Computed values

1. Si(001) surface with 1 added Cl and 2 added Ge (configuration 399624): PBEsol E_rel (start = 0) -1.13 eV